Q: What does ωB97X-D3(BJ) give for gaseous WCp(CO)2 (name: dicarbonyl(cyclopentadienyl)tungsten) (remark: a ground state's spin is unsure)?
A: The min. W-C distance (centre to ligand) is 1.993 angstrom, the max. central atom-ligand distance d(W-C) is 2.389 angstrom, the θ(C–W–C) is 87 degrees and the ∠C–W–Cp is 136 degrees.

Q: What does ωB97X-D3(BJ) give for gaseous WCp2H2 (name: bis(cyclopentadienyl)dihydridotungsten)?
A: The min. W-C distance (centre to ligand) is 2.222 angstrom, the max. central atom-ligand distance d(W-C) is 2.339 angstrom, the W(center)–H(ligand) distance is 1.702 angstrom, the cyclopentadienyl–tungsten–cyclopentadienyl angle is 151 degrees, the ∠(Cp_cent–W–H) is 101 degrees and the θ(H–W–H) is 78 degrees.

Task: estimate the ωB97X-D3(BJ) result for gaseous WCp2H⁺ (triplet, cation of: bis(cyclopentadienyl)hydridotungsten).
Answer: min. W-C distance (centre to ligand) 2.306 angstrom, max. central atom-ligand distance d(W-C) 2.323 angstrom, W(center)–H(ligand) distance 1.698 angstrom, cyclopentadienyl–tungsten–cyclopentadienyl angle 155 degrees and ∠(Cp_cent–W–H) 102 degrees

Q: What does ωB97X-D3(BJ) give for gaseous WCp2H2⁺ (doublet, cation of: bis(cyclopentadienyl)dihydridotungsten)?
A: The min. W-C distance (centre to ligand) is 2.306 angstrom, the max. central atom-ligand distance d(W-C) is 2.319 angstrom, the W(center)–H(ligand) distance is 1.687 angstrom, the cyclopentadienyl–tungsten–cyclopentadienyl angle is 150 degrees, the ∠(Cp_cent–W–H) is 102 degrees and the θ(H–W–H) is 70 degrees.